[r2SCAN+rVV10 shifted to the HSE06 gap] monoclinic Au3Cs8I4 (C2/m, No. 12): n_∞ = 2.18, ion-clamped dielectric constant = 4.74, index of refraction n for 589 nm light = 1.82, Δn(λ → ∞) = 0.336, Δn(589 nm) = 0.068, lowest photon energy with direct absorption coefficient α_dir ≥ 1 μm⁻¹ = 0.50 eV
[r2SCAN shifted to the HSE06 gap] tetragonal MoPd2O6 (P42/mnm, No. 136): n_∞ = 4.95, ion-clamped dielectric constant = 24.5, index of refraction n for 589 nm light = 1.50, Δn(λ → ∞) = 0.204, Δn(589 nm) = 0.332, lowest photon energy with direct absorption coefficient α_dir ≥ 1 μm⁻¹ = 1.12 eV
[r2SCAN+rVV10 shifted to the HSE06 gap] AgSbO(SeO3)2 (Cmcm): n_∞ = 1.99, ion-clamped dielectric constant = 3.97, index of refraction n for 589 nm light = 2.04, Δn(λ → ∞) = 0.154, Δn(589 nm) = 0.168, constringence = 28
[r2SCAN+rVV10 shifted to the HSE06 gap] cubic Bi4Ag3Y3 (I-43d, No. 220): n_∞ = 5.00, ion-clamped dielectric constant = 25.0, index of refraction n for 589 nm light = 4.46, lowest photon energy with direct absorption coefficient α_dir ≥ 1 μm⁻¹ = 1.10 eV, computed absorption onset relative to the band gap = 0.24 eV, lowest photon energy with direct absorption coefficient α_dir ≥ 10 μm⁻¹ = 1.29 eV